Within r2SCAN+SOC, SrAu5 (F-43m) (remark: doubtful) is found to have a DOS near EF (about ±0.2 eV) of 0.355 states/eV per atom.
tetragonal NiRu2W (#139) was studied in LDA, where its DOS near EF (about ±0.2 eV) equals 1.067 states/eV per atom and its mean Fermi speed equals 3.956 10⁵ m/s.
hexagonal Al3CuNiLiY3 (#174) was studied in r²SCAN, where its DOS near EF (about ±0.2 eV) equals 0.765 states/eV per atom.
Ba2As (Fm-3m) was studied in LDA, where its DOS near EF (about ±0.2 eV) equals 1.753 states/eV per atom, its mean Fermi speed equals 2.612 10⁵ m/s, its intraband plasma frequency ωp (isotropic average) equals 3.401 eV and its (ρλ)_avg over directions equals 14.56 10⁻¹⁶ Ω m².
tetragonal Al2GaZr (#139) was studied in r2SCAN-L, where its DOS near EF (about ±0.2 eV) equals 0.308 states/eV per atom and its mean Fermi speed equals 6.774 10⁵ m/s.
BAl3Sb4 (R3m) was studied in SCAN+rVV10, where its DOS near EF (about ±0.2 eV) equals 0.033 states/eV per atom.
Within AM05, PtAg (Pmmn) is found to have a DOS near EF (about ±0.2 eV) of 0.440 states/eV per atom and a mean Fermi speed of 6.991 10⁵ m/s.
Cu6GaGe (P-6m2) was studied in HSE06, where its DOS near EF (about ±0.2 eV) equals 0.250 states/eV per atom.
Within PBEsol, trigonal GaPd3Mg2 (#164) (lattice fixed to that of Mg2Pd3Sn) is found to have a DOS near EF (about ±0.2 eV) of 0.416 states/eV per atom, an intraband plasma frequency ωp (isotropic average) of 6.881 eV, a basal-plane Drude plasma energy ħω_p of 6.958 eV, a c-axis unscreened plasma energy of 6.725 eV, a (ρλ)_avg over directions of 9.058 10⁻¹⁶ Ω m² and an in-plane ρ0 × λ (⊥ c) of 8.808 10⁻¹⁶ Ω m².
Within HSE06, L12 ZrPt3 (Pm-3m) (+0.75% biaxial strain in the (001) plane) is found to have a DOS near EF (about ±0.2 eV) of 0.100 states/eV per atom, a strain energy per atom of 2.009 meV/atom and an average in-plane normal stress (+ tensile, − compressive) of 2.638 GPa.
Within mBEEF, Ga3NPSb (P3m1) (at 4 GPa) is found to have a DOS near EF (about ±0.2 eV) of 0.152 states/eV per atom.
Within PBEsol, tetragonal ZnRu2Y3 (#123) is found to have a DOS near EF (about ±0.2 eV) of 0.672 states/eV per atom, a G_Hill of 41.22 GPa, a Young's modulus (Voigt–Reuss–Hill average) of 108.0 GPa, an elastic stiffness coefficient c11 of 173.7 GPa, an elastic stiffness coefficient c12 of 64.90 GPa and an elastic stiffness coefficient c13 of 63.40 GPa.
Mg3InN (Pm-3m) was studied in LAK, where its DOS near EF (about ±0.2 eV) equals 0.270 states/eV per atom.
Within PBEsol, tetragonal Cu3Rh2Mo3 (#115) is found to have a DOS near EF (about ±0.2 eV) of 0.803 states/eV per atom, a G_Hill of 75.30 GPa, a Young's modulus (Voigt–Reuss–Hill average) of 204.4 GPa, an elastic stiffness coefficient c11 of 278.4 GPa, an elastic stiffness coefficient c12 of 205.9 GPa and an elastic stiffness coefficient c13 of 215.8 GPa.
Within PBEsol, orthorhombic Ta2ZrNbN4 (#25) is found to have a DOS near EF (about ±0.2 eV) of 0.328 states/eV per atom, a G_Hill of 198.1 GPa, a Young's modulus (Voigt–Reuss–Hill average) of 494.9 GPa, a Hill-averaged Poisson ratio of 0.249, a longitudinal sound velocity vl (polycrystalline) of 7.134 km/s and an isotropic aggregate VS of 4.125 km/s.
Within SCAN+rVV10, trigonal Ga2Zr4CN (#164) (remark: doubtful: the average over energy may be far from the value at the Fermi level itself, and can even change the other way) is found to have a DOS near EF (about ±0.2 eV) of 0.332 states/eV per atom.